Computed values

Compound & Space group & Theory & Result \\
\hline
CoAlO3 & R-3 & GGA-PBE & density 5.049 g/cm³; mean distance to the nearest neighbour 1.881 Å; lattice constant a 4.838 Å; lattice constant c 13.04 Å; mean distance from the Co site to its 5 nearest neighbours 1.930 Å \\
ZnGe2Sn3O6 & P4mm & rev-vdW-DF2 & density 5.547 g/cm³; mean distance to the nearest neighbour 2.132 Å; lattice constant a 3.789 Å; lattice constant c 13.82 Å; mean distance from the Zn site to its 4 nearest neighbours 1.985 Å \\
CdHg3S4 & P3m1, no. 156 & GGA-PBEsol & density 6.893 g/cm³; mean distance to the nearest neighbour 2.541 Å; lattice constant a 4.157 Å; lattice constant c 27.12 Å; mean distance from the Hg site to its 4 nearest neighbours 2.550 Å \\
ScSbSe2Te & R3m, no. 160 & PBE+D3(BJ) & density 5.649 g/cm³; mean distance to the nearest neighbour 2.760 Å; lattice constant a 4.010 Å; lattice constant c 28.64 Å; mean distance from the Sc site to its 6 nearest neighbours 2.816 Å \\